Computed values

compound & space group & method & tuned short-range Fock exchange fraction α [%] & quadratic spread of the Wannier function used to tune the functional [Å²] \\
\hline
CaMgP₂Se₆ & #163 & an optimally tuned hybrid (PBE-based) & 38.6 & 4.29 \\
RbBi₂F₇ & #12 & an optimally tuned hybrid (PBE-based) & 37.0 & 0.56 \\
LuBiSe₃ & #11 & an optimally tuned hybrid (PBE-based) & 31.9 & 2.58 \\
RbPF₆ & #186 & an optimally tuned hybrid (PBE-based) & 54.8 & 3.12 \\
Ca2MgMoO6 & P21/c & an optimally tuned hybrid (PBE-based) & 23.1 & 1.19 \\
CaYO₂(NO₂) & #35 & an optimally tuned hybrid (PBE-based) & 27.4 & 1.25 \\
α-CdSO₄ & - & an optimally tuned hybrid (PBE-based) & 33.1 & 0.86 \\
Sr₂BiTaO₆ & #14 & an optimally tuned hybrid (PBE-based) & 22.9 & 1.29 \\
Th2O3Se & P4/nmm & an optimally tuned hybrid (PBE-based) & 32.2 & 2.70 \\
Ba2AsI & R-3m & an optimally tuned hybrid (PBE-based) & 28.8 & 5.04 \\
Hg₂AuS₂F & #5 & an optimally tuned hybrid (PBE-based) & 31.9 & 1.30 \\
LiSnF3 & R3m & an optimally tuned hybrid (PBE-based) & 39.5 & 2.59 \\
RbSnBr₃ & #33 & an optimally tuned hybrid (PBE-based) & 44.8 & 2.04 \\
CsAlI₄ & #82 & an optimally tuned hybrid (PBE-based) & 47.1 & 2.44 \\
SbAsTe₃ & #161 & an optimally tuned hybrid (PBE-based) & 26.0 & 3.42 \\
RbSc(SO₄)₂ & #165 & an optimally tuned hybrid (PBE-based) & 42.7 & 3.09 \\